DFT results

r²SCAN+rVV10 predicts that Cl11 Cs1 Hg5 in C2/m has a K0 of 16 GPa.
r²SCAN+rVV10 predicts that wurtzite-stannite Cu2ZnGeS4 in Pmn21 has a K0 of 86 GPa.
r²SCAN+rVV10 gives B1 S3 Y4 in Cmmm a K0 of 93 GPa.
r2SCAN gives Rh2Pt3 in I4/mmm a K0 of 262 GPa.
r²SCAN+rVV10 predicts that I8 Mg3 Na2 in R3̄m has a K0 of 20 GPa.
r2SCAN gives Ga1 O6 Ta1 Ti1 in P4₂nm a K0 of 236 GPa.
r2SCAN predicts that hexagonal lanthana in P3̄m1 has a K0 of 122 GPa. When it is measured, the bulk modulus is 113 GPa (A-type hexagonal).
r2SCAN gives Co11 Ga24 Li1 in I4/mmm a K0 of 125 GPa.
r²SCAN+rVV10 predicts that Hf1 Se10 Ti4 in P3̄m1 has a K0 of 36 GPa.
PBEsol predicts that L12 Pd3Sn in Pm-3m has a K0 of 179 GPa.
r2SCAN predicts that Ba5 O10 Ru2 in P6₃/mmc has a K0 of 89 GPa.
r²SCAN+rVV10 gives Ga1 Li1 Mg2 Te4 in I4̄2m a K0 of 34 GPa.
r2SCAN predicts that FeCo4Ni4 in I4/mmm has a K0 of 213 GPa.
r2SCAN gives MgHf3N4 in Pm-3m a K0 of 259 GPa.
r²SCAN+rVV10 predicts that Bi5 Nb4 O18 Rb1 in Cm has a K0 of 61 GPa.
r²SCAN+rVV10 predicts that As2 Se1 Y5 in Pnma has a K0 of 76 GPa.
r²SCAN+rVV10 gives Ga3 Os1 in P4₂/mnm a K0 of 140 GPa.
r2SCAN predicts that Ir2 Si2 Zr1 in I4/mmm has a K0 of 227 GPa.
r²SCAN+rVV10 predicts that boron carbide (B₄C) in Cm has a K0 of 248 GPa. Experimentally, B4C (R-3m) has a bulk modulus of 234.9 GPa (ceramic, 298 K, ultrasonic).
r2SCAN gives α-yttrium dicarbide a K0 of 120 GPa.
r2SCAN gives Rb2MgZnF6 in P4/mmm a K0 of 80 GPa.
r2SCAN gives Sb3 Sc3 Zr2 in P6₃/mcm a K0 of 93 GPa.
r2SCAN predicts that Gd2 Lu1 Ni9 in R3̄m has a K0 of 143 GPa.
r2SCAN predicts that Co3 Mn4 in R3̄ has a K0 of 169 GPa.
r2SCAN gives Nd5SiTe5 in C2/m a K0 of 49 GPa.
r²SCAN+U gives Fe9 O10 in P1̄ a K0 of 165 GPa.
PBEsol predicts that Sc5Te2 in Cmcm has a K0 of 73 GPa.
r2SCAN predicts that Cd1 O6 Sr2 Te1 in P2₁/c has a K0 of 129 GPa.
r²SCAN+rVV10 gives In2GaSb3 in I-4m2 a K0 of 49 GPa.
r²SCAN+rVV10 gives K6 O7 Si2 in P2₁/c a K0 of 49 GPa.
r2SCAN predicts that Al1 Cr1 O3 in P2₁/m has a K0 of 161 GPa.
r²SCAN+rVV10 predicts that orthorhombic potassium rhodanide has a K0 of 22 GPa.